Computed values

When a Zn atom (in CH3Zn; bonded to C, and to 3 Co of the surface) of reacted ZnMe2 (split into CH3Zn (on Co) and CH3 (on Co)) on bare Co(0001) (coverage 1.19 per nm²) is calculated with r2SCAN+rVV10 (remark: other products may be lower), the interatomic distance between bonded Zn and C atoms is 1.94 Å, the shortest adsorbate–surface Zn–Co distance is 2.52 Å, the length of the longest bond from zinc to surface cobalt is 2.53 Å and the height h above the top non-H atom of the adsorbate-free slab is 2.1 Å.